Crystal; Space group; Method; Volume [Å³/atom]
tetragonal Sr₂HfNbO₆ (strontium hafnium niobium oxide); I4/m; PET-OMat-S (machine-learned potential); 13.8